Simulation summary

Task: estimate the harmonic transition-state theory on r2SCAN+rVV10//rev-vdW-DF2 result for the reaction Ru(CH2CHCHCH2)(PhEt)* → Ru(CH2CHCHCH)(PhEt)* + H* on Ru(0001) precovered with 5.0 O per nm² (1.59 nm² cell, PhEt: ethylbenzene) (remark: the same calculation in rev-vdW-DF2 missed its lab check on clean surfaces' barriers; may be too fast, as any rise to the separated fragments isn't counted).
Answer: log10 of the unblocked reaction probability per gas-surface encounter at 300 °C (no blocking by the layer) 0.0

Q: What does harmonic transition-state theory on rev-vdW-DF2 give for the reaction Ir(cod)(Cp)* → Ir(Cp)* + cod* on Ir(211) precovered with 5.5 H per nm² (1.82 nm² cell, cod: 1,5-cyclooctadiene) (remark: this method missed its lab check on clean surfaces' barriers; the barrier may be far too high, as the path may not begin at the reactant's lowest pose; DFT didn't follow the whole path; may be too fast, as any rise to the separated fragments isn't counted)?
A: The log10 of the unblocked reaction probability per gas-surface encounter at 300 °C (no blocking by the layer) is 0.0.